{"compound": "wurtzite aluminium nitride (10-10)", "space_group": "P63mc", "system": "film thickness 10.8 Å", "experiment": "AlN (P63mc): electron affinity 1.9 eV", "method": "SCAN", "electron affinity [eV]": 2.76}
{"compound": "ZrTiAs2Br2", "space_group": "P2/m", "system": "ultrathin sheet, 1-layer", "method": "LDA", "remark": "doubtful: the k-mesh, or the interpolation on it, may be too coarse", "DOS within ~0.2 eV of E_F [states/eV per atom]": 0.323}
{"compound": "Sr6SiGeO2", "space_group": "Imm2", "method": "PBEsol", "bulk modulus B [GPa]": 51}
{"compound": "calcium difluoride (CaF2)", "system": "film with its surfaces parallel to the (010) planes, approximately 8 Å thick, with Cl on the outermost F sites", "method": "PBE", "avg. NN distance r_NN [angstrom]": 2.347, "thickness between the outermost atoms [angstrom]": 8.238, "distance from a substituted site to the nearest host atom in the film [angstrom]": 2.578}